Simulation summary

rMS-RPBEl predicts that TiSb4 (space group Cmmm) has a ΔEf of -0.1 eV per atom.

HSE predicts that tetragonal RhAu8 (space group I4/mmm, #139) (remark: doubtful: it includes the strain energy of another functional's geometry) has a ΔEf of 0.1 eV per atom.

rMS-RPBEl predicts that hexagonal TiRuP (space group P-62m, #189) (remark: doubtful: it includes the strain energy of another functional's geometry) has a ΔEf of -1.0 eV per atom.

r²SCAN gives monoclinic Co4PdPt2Mn2 (space group C2/m, #12) (remark: doubtful: it includes the strain energy of another functional's geometry) a ΔEf of -0.1 eV per atom.

r²SCAN predicts that a nanosheet of monoclinic ZrSeTe (space group P21/m, #11) (1 layer) (remark: doubtful: it includes the strain energy of another functional's geometry) has a ΔEf of -1.3 eV per atom.

r²SCAN+rVV10 predicts that rhombohedral CoNi2Al2 (space group R-3m, #166) (remark: doubtful: it includes the strain energy of another functional's geometry) has a ΔEf of -0.2 eV per atom.

MACE-MPA-0 (machine-learned potential) predicts that Cd2ZnSeTe2 (space group Cm) has a ΔEf of -0.5 eV per atom.

HSE predicts that MgZnSiGeP4 (space group I-4) has a ΔEf of -0.4 eV per atom.

PET-OMat-S (machine-learned potential) gives Mg2In7 (space group P-31m) a ΔEf of 0.0 eV per atom.

r²SCAN predicts that tetragonal Sc4BBi2 (space group I4/mmm, #139) has a ΔEf of -0.8 eV per atom.

r²SCAN-L gives Ca2LaAg2Al7 (space group R-3m) (remark: doubtful: it includes the strain energy of another functional's geometry) a ΔEf of -0.4 eV per atom.

r²SCAN predicts that tetragonal Pt4Cu3 (space group I4/mmm, #139) has a ΔEf of -0.1 eV per atom.

r²SCAN+rVV10 gives trigonal SrRuFeO6 (space group P312, #149) a ΔEf of -1.7 eV per atom.

r²SCAN gives monoclinic ordered SrAs1.5P1.5 (space group Cm, #8) a ΔEf of -0.7 eV per atom.

GGA-PBEsol predicts that TiV5Ag8 (space group Amm2) (remark: doubtful) has a ΔEf of 0.3 eV per atom.

r²SCAN predicts that tetragonal MgPt5Ag2 (space group I4/mmm, #139) has a ΔEf of -0.3 eV per atom.

r²SCAN+rVV10 predicts that trigonal CuGa4 (space group P3121, #152) has a ΔEf of 0.0 eV per atom.

OFR2 gives orthorhombic Mg4SiGeO8 (space group Pmc21, #26) (remark: doubtful: it includes the strain energy of another functional's geometry) a ΔEf of -2.6 eV per atom.

vdW-DF2 gives triclinic MgZn4Cd3S2Se2Te4 (space group P1, #1) (remark: doubtful: it includes the strain energy of another functional's geometry) a ΔEf of -0.7 eV per atom.

GGA-PBEsol gives orthorhombic Al4InP3Sb2 (space group Imm2, #44) a ΔEf of -0.3 eV per atom.

GGA-PBEsol gives trigonal CaZn2Sb2 (space group P-3m1, #164) a ΔEf of -0.4 eV per atom.

SevenNet-l3i5 (machine-learned potential) gives tetragonal Ag8Ga (space group I4/mmm, #139) a ΔEf of 0.0 eV per atom.

GGA-PBEsol predicts that tetragonal La3V2N6 (space group I4/mmm, #139) has a ΔEf of -1.4 eV per atom.

r²SCAN gives orthorhombic Rh2CoCu2Al5 (space group Amm2, #38) (remark: doubtful) a ΔEf of -0.7 eV per atom.